Q: What does r²SCAN give for substitutional Ag on Ru sites at the Σ3 (111)[11̄0] STGB in CsCl-structured RuAl (1.62 solute atoms per nm²) (remark: the solute's site lies off the boundary plane)?
A: The nearest-neighbour Ag–Al spacing (minimum) is 2.66 Å, the nearest-neighbour Ag–Ru spacing (minimum) is 2.91 Å, the silver solute charge by Bader partitioning is -0.86 e and the normal expansion relative to the clean grain boundary is 0.04 Å.